Simulation summary

GePtSiTi2 (space group I4/m, No. 87) by r²SCAN+SOC (remark: doubtful: it includes the strain energy of another functional's geometry) => energy relative to the Pmc21 order 9.523 meV/atom